DFT results

Q: What does r²SCAN give for the recoil ejection of HCl from the surface of rearranged form of amorphous Al2O3 with OH, then modified (added HCl: 7.2 per nm²) (kick along the outward normal to the group HCl as a whole, which has no covalent bonds to the surface and whose Cl is outermost, 1.11 nm² cell at 0 K) (remark: a learned potential made the glass)?
A: The d_Cl–H (intragroup, before kick) is 1.30 Å, the H-Cl distance at its nearest contact with the surface (before the kick) is 2.18 Å, the initial net Bader charge of the group is -0.01 e and the net atomic charge from Bader analysis of the Cl atom about to be kicked is -0.42 e.